transition-state theory on rev-vdW-DF2//r²SCAN+rVV10 gives the etch step (*N)2SiF2 + HF(g) → (*N)SiF3 + *NH (HF breaking the Si-N back bond; once the site has reacted with 1 HF; the site also has a dative bond to *NH2) on β-Si3N4(0001) with 6.0 NH2 and 6.0 NH per nm² (1.50 nm² cell) (remark: r2SCAN+rVV10 missed its lab check on barriers; a higher saddle may lie on the way) a common logarithm of the reaction frequency per free site in s⁻¹ at 250 °C, gas supplied at 1 Torr of -0.6, a common logarithm of the reaction frequency per free site in s⁻¹ at 600 °C, gas supplied at 1 Torr of 0.6, a log10 of the rate constant (s⁻¹) from the adsorbed state at 25 °C of -6.7, a log10 of the rate constant (s⁻¹) from the adsorbed state at 250 °C of 1.5 and a log10 of the rate constant (s⁻¹) from the adsorbed state at 600 °C of 6.0.